Calculated properties

NaLiTaNbO6 (R3)
functional: DFT-PBE
volume: 11.7 Å³/atom